1. Ga$_{2}$Ag$_{2}$S$_{3}$Te [C2], +1.5% biaxial strain in the (010) plane: AM05 computed band gap 0.77 eV